* one hydrogen atom incorporated substitutionally on the titanium sublattice 1.3 Å beneath the C49-TiSi2(021) surface terminated by silicon, axes a < c < b, H sits at the side of the vacancy, whose formation is included: rev-vdW-DF2 (remark: the real surface would probably be partly covered by its own adatoms; metastable, as the impurity lies lower away from the site) height of H relative to the top atomic plane of the clean surface 0.09 Å, off-centre displacement of the hydrogen atom 2.10 Å, H–Si NN distance 1.72 Å, H–Ti NN distance 1.96 Å, atoms-in-molecules (AIM) charge of hydrogen -0.48 e, maximum atomic displacement d_max in the host 0.20 Å
* subsurface interstitial H under the Si-terminated TaSi2(10-12) surface, the most weakly bound atom of an adsorbed layer of 9.8 H atoms/nm² (10 per cell), with the others left on the surface, most stable site up to 2.15 Å deep: rev-vdW-DF2 (remark: metastable, as a structure with another adatom moved lies lower) height of H relative to the top atomic plane of the clean surface -1.84 Å, H–Ta NN distance 1.87 Å, H–Si NN distance 1.88 Å, nearest-neighbor H–H distance between this atom and the rest of the layer 3.66 Å, atoms-in-molecules (AIM) charge of hydrogen -0.54 e